| Formula | Symmetry | System | Method | Remark | Result |
|---|---|---|---|---|---|
| SiH3(NMe2) adsorbed on hydroxylated β-Ga2O3(010), with 5.8 terminal OH and 5.8 bridging OH per nm² | - | undissociated, 0.73 molecules/nm² | r2SCAN+rVV10 | not checked against measurements | E_ads (negative for stable adsorption) -0.76 eV |
| a-TiO₂ with an OH site density of 4.1 sites/nm² | - | reaction O-H* + Mo(NtBu)2(NMe2)2 → O-Mo(NtBu)(NHtBu)(NMe2)2* (Mo(NtBu)2(NMe2)2 = bis(tert-butylimido)bis(dimethylamido)molybdenum), lateral cell area: 1.46 nm² | HSE06-D3(BJ)//r2SCAN+rVV10 | not checked against measurements; one patch of a glass that a learned potential made | ΔEr for forming the adsorbed products from the non-interacting reactants -2.34 eV |
| wz-Al₀.₆₇Sc₀.₃₃N with a cation-site Lu concentration of 16.7% | - | stress-free, single Al₂₄Sc₁₆Lu₈N₄₈ special quasirandom structure, lowest-barrier path found without constraints for polarization reversal in 48 formula units | DFT (PBEsol) | not checked against measurements | ΔEsw (switching barrier) 26.1 meV per formula unit |
| single gas-phase pair of neutral K and Se atoms | - | lowest electronic state found, classical scattering, repulsive part of the potential, vs. center-of-mass energy | scalar-relativistic Hartree-Fock | not checked against measurements | diffusion cross section at 100 eV 4.12 Å²; diffusion cross section at 300 eV 2.39 Å²; diffusion cross section at 1000 eV 1.14 Å²; diffusion cross section at 3000 eV 0.556 Å² |
| rhombohedral Bi2Te3 | R-3m | Al on Bi's site | DD-RSH-CAM | a further charge may be stable; this method missed its lab check | only thermodynamically stable charge state 0.00 e |
| wurtzite AlN | P63mc | Au on Al's site, charge +1, 3 unpaired electrons, no free-carrier scattering, 1e20 defects/cm³, 300 K, relaxation-time approximation | r2SCAN + T-matrix and Boltzmann transport | this method missed its lab check on dopants that give free carriers; the defect's scattering is probably a little low; leaves out scattering by the defect's spin or reorientation | ν at 50% cumulative κL 6.5 THz; MFP at the 50% point of the phonon thermal conductivity accumulation function 71 nm |
| bare TiN(100) | - | reaction SiMe(NMe2)3 → C7H20N3Si* + H* (by C-H scission, on the surface's metal atoms; SiMe(NMe2)3 = tris(dimethylamino)(methyl)silane), 1.16 nm² cell, gas at 10 Pa | transition-state theory on optB88-vdW//r2SCAN+rVV10 | r2SCAN+rVV10 missed its lab check on sticking probabilities | kB T² d ln k/dT for the reaction from the adsorbed state at 250 °C 1.50 eV; log10 of the rate constant from the adsorbed state in s⁻¹ at 250 °C -1.8; log kb (base 10, backward reaction, s⁻¹) at 250 °C 2.1; log10 of the reactive sticking probability at 250 °C -12.2 |
| an adlayer of CN on Al/Co-terminated CoAl(110) | - | 0.91 nm² cell | optB88-vdW//rev-vdW-DF2 | not checked against measurements | integral formation energy per adsorbate at 1.1 nm⁻² coverage, vs. CH₄(g), NH₃(g) and H₂(g) 1.58 eV; integral formation energy per adsorbate at 2.2 nm⁻² coverage, vs. CH₄(g), NH₃(g) and H₂(g) 1.56 eV; integral formation energy per adsorbate at 3.3 nm⁻² coverage, vs. CH₄(g), NH₃(g) and H₂(g) 1.56 eV; integral formation energy per adsorbate at 4.4 nm⁻² coverage, vs. CH₄(g), NH₃(g) and H₂(g) 1.52 eV; integral formation energy per adsorbate at 5.5 nm⁻² coverage, vs. CH₄(g), NH₃(g) and H₂(g) 1.69 eV; integral formation energy per adsorbate at 6.6 nm⁻² coverage, vs. CH₄(g), NH₃(g) and H₂(g) 1.85 eV |